DFT results

Within HISS+SOC, K$_{2}$CaPbO$_{4}$ (P2/m, #10) is found to have a bulk modulus B of 84 GPa.